1. PdCd (P4/mmm), r2SCAN structure: r2SCAN+SOC ballistic conductance per area (across the (001) plane) 0.814 ×10¹⁵ S/m², ballistic conductance per area (across the (100) plane) 0.604 ×10¹⁵ S/m², ballistic conductance per area (across the (110) plane) 0.515 ×10¹⁵ S/m², ballistic conductance per area (across the (101) plane) 0.633 ×10¹⁵ S/m², ballistic conductance per area (across the (111) plane) 0.611 ×10¹⁵ S/m²
2. Na2HgPb (Cmcm), r2SCAN structure, axes c < b < a: r2SCAN meta-GGA ballistic conductance per area (across the (001) plane) 0.167 ×10¹⁵ S/m², ballistic conductance per area (across the (100) plane) 0.0571 ×10¹⁵ S/m², ballistic conductance per area (across the (010) plane) 0.153 ×10¹⁵ S/m², ballistic conductance per area (across the (110) plane) 0.130 ×10¹⁵ S/m², ballistic conductance per area (across the (101) plane) 0.147 ×10¹⁵ S/m², ballistic conductance per area (across the (011) plane) 0.154 ×10¹⁵ S/m²
3. gamma titanium aluminide: DFT (PBEsol) (remark: not checked against measurements) ballistic conductance per area (across the (001) plane) 0.739 ×10¹⁵ S/m², ballistic conductance per area (across the (100) plane) 0.884 ×10¹⁵ S/m², ballistic conductance per area (across the (110) plane) 0.892 ×10¹⁵ S/m², ballistic conductance per area (across the (101) plane) 0.884 ×10¹⁵ S/m², ballistic conductance per area (across the (111) plane) 0.890 ×10¹⁵ S/m², ballistic conductance per area (mean over all planes) 0.869 ×10¹⁵ S/m²
4. AuCu3-type YPd3, at the r2SCAN equilibrium geometry: DFT (PBEsol) ballistic conductance per area (across the (001) plane) 0.473 ×10¹⁵ S/m², ballistic conductance per area (across the (110) plane) 0.517 ×10¹⁵ S/m², ballistic conductance per area (across the (111) plane) 0.548 ×10¹⁵ S/m²
5. Zr5ZnSn3 (P6_3/mcm, No. 193), at the r2SCAN equilibrium geometry: r2SCAN meta-GGA ballistic conductance per area (across the (0001) plane) 0.512 ×10¹⁵ S/m², ballistic conductance per area (across the (10-10) plane) 0.220 ×10¹⁵ S/m², ballistic conductance per area (across the (11-20) plane) 0.223 ×10¹⁵ S/m², ballistic conductance per area (across the (10-11) plane) 0.440 ×10¹⁵ S/m²
6. Pt2CuIn (P4/mmm, No. 123): HSE06 hybrid DFT (remark: not checked against measurements) ballistic conductance per area (across the (001) plane) 0.650 ×10¹⁵ S/m², ballistic conductance per area (across the (100) plane) 0.475 ×10¹⁵ S/m², ballistic conductance per area (across the (110) plane) 0.495 ×10¹⁵ S/m², ballistic conductance per area (across the (101) plane) 0.592 ×10¹⁵ S/m², ballistic conductance per area (across the (111) plane) 0.563 ×10¹⁵ S/m², ballistic conductance per area (mean over all planes) 0.549 ×10¹⁵ S/m²
7. I (Immm), r2SCAN structure, axes a < b < c: HSE06 hybrid DFT (remark: without dispersion, so weakly bound layers or chains may lie too far apart; the lattice has imaginary phonons at 295 K in one or more functionals) ballistic conductance per area (across the (111) plane) 0.600 ×10¹⁵ S/m²
8. Hf2In5 (P4/mbm, No. 127), at the r2SCAN equilibrium geometry: LAK ballistic conductance per area (across the (001) plane) 0.542 ×10¹⁵ S/m², ballistic conductance per area (across the (100) plane) 0.217 ×10¹⁵ S/m², ballistic conductance per area (across the (110) plane) 0.206 ×10¹⁵ S/m², ballistic conductance per area (across the (101) plane) 0.525 ×10¹⁵ S/m², ballistic conductance per area (across the (111) plane) 0.508 ×10¹⁵ S/m²